pristine GaAs(110), surface Ga atom (bonded to 2 As, and to 2 O of the adsorbate; 0.3 Å below the adsorbate-free surface's top heavy atom) beside intact adsorbed RuO4, adsorbed at a surface density of 0.74 × 10¹⁴ per cm²
functional: r2SCAN ΔSCF on r2SCAN+rVV10 geometries
remark: its lab check passed, but had no case like this; partly dissociated, with a bond stretched by over 18%; a bond of the surface opens
Ga 2p3/2 relative binding energy (substrate line set to zero): -0.03 eV
initial-state contribution to the Ga 2p3/2 core-level shift relative to the substrate peak: -0.57 eV
final-state term of ΔEB(Ga 2p3/2) relative to the substrate peak: 0.54 eV

amorphous InGaZnO4 with 6.9 OH per nm², surface Ga atom (bonded to 3 O, and to N of the adsorbate; 1.1 Å below the adsorbate-free surface's top heavy atom) beside reacted SiH2(NEt2)2 (turned into C8H23N2Si (with H from the slab, on Ga and O)), coverage 0.43 per nm²
functional: r2SCAN ΔSCF on r2SCAN+rVV10 geometries
remark: its lab check passed, but had no case like this; one small patch, and a learned potential made the glass; the surface is metastable, as it has a lower form; other products may be lower
Ga 2p3/2 relative binding energy (substrate line set to zero): 0.46 eV
initial-state contribution to the Ga 2p3/2 core-level shift relative to the substrate peak: 0.25 eV
final-state term of ΔEB(Ga 2p3/2) relative to the substrate peak: 0.21 eV